DFT-r2SCAN run on BeF2 (Cmcm) finished: shear modulus = 25 GPa, Young's modulus = 60 GPa